Simulation summary

| Formula | Symmetry | Case | Method | Remark | Local moment on the Li atom (charge +1, in its PAW sphere) [μB] |
|---|---|---|---|---|---|
| ZnInGaO4 | R3m | Li on Ga's site | DFT (r2SCAN) | this charge state isn't settled | 0.00 |